crystal & symmetry & case & functional & result \\
\hline
Sc5SiSe4S & C2/m & - & v2-sregTM & mean density of states in a window of roughly ±0.4 eV centred on EF 0.247 states/eV per atom \\
Li2RaSiSe4 & I-42m & on the lattice of Li2RaGeSe4 & PET-MAD-S 1.6 (machine-learned potential) & shear modulus (VRH average) 15.40 GPa; isotropic Young's modulus in the Voigt–Reuss–Hill (VRH) scheme 39.65 GPa; C11 49.72 GPa; C12 23.86 GPa; C13 23.54 GPa; C33 39.95 GPa \\